Computed values

crystal, space group, system, theory, result
Bi2Sn4P, R-3m, -, DFT (PBEsol), formation energy 0.02 eV per atom
PbTe2 (001), Pa-3, 7.6 Å film, r2SCAN+rVV10, electron affinity 3.45 eV